the reaction NbBr5(g) + Si2Cl6(g) + 11/2 H2(g) → NbSi2(s) + 5 HBr(g) + 6 HCl(g) was studied in r²SCAN+rVV10//rev-vdW-DF2 (remark: this method missed its lab check, putting depositions too far uphill), where its ΔE$_{rxn}$ (electronic) equals 6.77 eV, its reaction Gibbs energy at 200 °C with all gaseous species at partial pressures of 1 bar equals 4.18 eV, its reaction Gibbs energy at 300 °C with all gaseous species at partial pressures of 1 bar equals 3.65 eV and its reaction Gibbs energy at 400 °C with all gaseous species at partial pressures of 1 bar equals 3.14 eV.